Calculated properties

crystal  space group  functional  bulk modulus B0 [GPa]
In₅Al₃As₄Sb₄  R3m, rhombohedral  PET-OMAD-S (machine-learned potential)  50
Ta3NbW2Co2  Pmm2  MACE-MPA-0 (machine-learned potential)  227